Computed values

ordered HfS$_{1.4}$Se$_{0.6}$, Br$_{\mathrm{S}}$ (site 6 of 7) in a sheet, on 1 of 14 sublattice sites by DFT (r2SCAN) (remark: doubtful) -> workfunction 4.85 eV
ScNi$_{5}$Al$_{4}$(110) (space group P4/mmm), slab thickness = 8.2 Å by DFT (PBEsol) -> workfunction 4.37 eV
NbSn(001) (space group Cmcm), slab thickness = 17.7 Å by r2SCAN+D3(BJ) -> workfunction 3.77 eV
WMoCr(11$\bar{2}$0) (space group P3m1), slab thickness = 4.3 Å by DFT (r2SCAN) -> workfunction 4.60 eV